Compound	System	Theory	Remark	Base-10 logarithm of the uptake rate on Cu(111) relative to SiOCH at 150 °C	Base-10 logarithm of the uptake rate on Cu(111) relative to SiOCH at 250 °C	Base-10 logarithm of the uptake rate on Cu(111) relative to SiOCH at 350 °C
bare Cu(111) surface versus a methylated amorphous SiO₂ surface used to model SiOCH, with 2.8 Si-CH₃ and 1.4 OH per nm²	initial uptake of RuO4 after the inhibitor acetylacetone (enol) (100 Pa; a layer with a one-molecule gap in each cell wherever it stays), precursor gas at 10 Pa	transition-state theory on r²SCAN+rVV10 (no better than guessing on published processes)	this method missed its lab check on sticking probabilities; first steps on ideal surfaces, not a film's selectivity; one patch of a glass that a learned potential made; the slab may have a lower form; this approach missed its lab check on selectivity; uptake on Cu(111) may be too high; uptake on SiOCH may be too low	13.2	11.5	10.2